Computed values

[LDA] K4Ta2Sb2O11N in P4mm, intermediate pair configuration (remark: doubtful: it includes the strain energy of another functional's geometry): E_int of the pair (< 0 for attraction) = -0.259 eV